Simulation summary

1. InGaZnO4 (amorphous), O atom (bonded to 3 In and 1 Ga; 2.97 Å from the defect) at an O vacancy holding one H (charge +1; as H on metal; the missing O was bonded to 3 In and 1 Zn; nearest metals Zn at 2.1 Å, In at 2.1 Å, In at 2.6 Å, In at 2.8 Å and Ga at 3.0 Å): r2SCAN (remark: not checked against measurements; a learned potential made the glass; the structure isn't a minimum in HSE06; without the cell's charged background, about 0.2 eV higher per unit of positive charge; with the core hole its sign may differ) O 1s XPS binding energy shift (initial-state approximation) referenced to the mean of all O sites in the defect-free film 0.19 eV, initial-state chemical shift of the O 1s XPS binding energy from the same atom's defect-free value 0.08 eV